Computed values

vdW-DF3-opt1 predicts that SrPt2ZnIn [I-4m2] has a density of states within about 0.4 eV of the Fermi energy of 0.435 states/eV per atom.
HSE06 hybrid DFT gives a substitutional Ag impurity at the Li site (Ag_Li) in Li3LaNb4O12 [Im-3] (on 1 of 6 sublattice sites) a density of states within about 0.4 eV of the Fermi energy of 0.161 states/eV per atom.
r2SCAN+SOC gives La2Cu3Ge [Fmmm] a density of states within about 0.4 eV of the Fermi energy of 0.614 states/eV per atom.
AM05 predicts that Ca substituting for Ba (next to 6 Au and 12 Pt) in Ba2Pt5Au5 [Pmmm] (1 in 4) has a density of states within about 0.4 eV of the Fermi energy of 0.472 states/eV per atom.
r2SCAN+SOC predicts that a substitutional Pb impurity at the vanadium site (Pb_V) (site 2 of 2) in Ta2Nb2V3C7 [R-3m] (16.7% Pb-doped) has a density of states within about 0.4 eV of the Fermi energy of 0.412 states/eV per atom.
r2SCAN meta-GGA predicts that Pt2Pd8Sn [P-1] has a density of states within about 0.4 eV of the Fermi energy of 1.112 states/eV per atom.
HSE06 hybrid DFT predicts that L10 PdCd has a density of states within about 0.4 eV of the Fermi energy of 0.222 states/eV per atom.
HSE06 hybrid DFT gives a substitutional C impurity at the N site (C_N) (site 2 of 8) in Hf3Zr4TiN8 [P3m1] (4.17% C-doped) a density of states within about 0.4 eV of the Fermi energy of 0.206 states/eV per atom.
HSEsol gives a neutral vacancy on the W sublattice (V_W) (site 6 of 6) in HfTiW14 [Cmmm] (calculated in a cell of 32 atoms) a density of states within about 0.4 eV of the Fermi energy of 0.447 states/eV per atom.
DFT-LDA predicts that Mn2Al5 [R-3m] has a density of states within about 0.4 eV of the Fermi energy of 0.444 states/eV per atom.
MS-B86bl gives a neutral Ti-on-Co antisite in TiCo2Al3 [P4/mmm] (24-atom cell) a density of states within about 0.4 eV of the Fermi energy of 0.637 states/eV per atom.
HSE06 hybrid DFT predicts that a substitutional Mg impurity at the Ta site (Mg_Ta) in L12 TaRh3 (on 1 of 8 sublattice sites) has a density of states within about 0.4 eV of the Fermi energy of 0.394 states/eV per atom.
optPBE-vdW predicts that Ti3AlC2 [P63/mmc] has a density of states within about 0.4 eV of the Fermi energy of 0.340 states/eV per atom.
DFT (PBEsol) gives Al2Mo5 [R-3m] a density of states within about 0.4 eV of the Fermi energy of 0.829 states/eV per atom.
DFT-LDA predicts that Al substituting for C (site 1 of 3) in Ge2Si3C3 [Pm] (1 in 12) has a density of states within about 0.4 eV of the Fermi energy of 0.108 states/eV per atom.
optB88-vdW gives a substitutional Ge impurity at the Ti site (Ge_Ti) in 1T-TiTe2 (on 1 of 9 sublattice sites) a density of states within about 0.4 eV of the Fermi energy of 0.513 states/eV per atom.